Computed values

Crystal & System & Functional & Remark & Result \\
\hline
adsorbate-free β-Ga$_{2}$O$_{3}$(010) & surface Ga atom (bonded to 5 O; 1.7 Å below the adsorbate-free surface's top heavy atom) beside reacted SiCl4 (split into Cl2Si (on O) and 2 × Cl (on Ga)), 0.73 nm⁻² coverage & r2SCAN ΔSCF on r2SCAN+rVV10 geometries & its lab check passed, but had no case like this; the surface is metastable, as it has a lower form; other products may be lower & E$_{B}$(Ga 2p3/2) − E$_{B}$(substrate Ga 2p3/2) 0.85 eV; Ga 2p3/2 XPS shift due to initial-state effects, measured from the substrate's own peak 0.89 eV; final-state contribution to the Ga 2p3/2 core-level shift relative to the substrate peak -0.04 eV \\
bare GaN (10-10) substrate & surface Ga atom (bonded to H and 3 N; 0.2 Å above the adsorbate-free surface's top heavy atom) beside the adsorbed product of the step H2 → H* + H* (H2 dissociates at a bond to H), 1.01 nm⁻² coverage & PBEsol ΔSCF on r2SCAN+rVV10 geometries & its lab check passed, but had no case like this; the product may have lower forms & E$_{B}$(Ga 2p3/2) − E$_{B}$(substrate Ga 2p3/2) 0.26 eV \\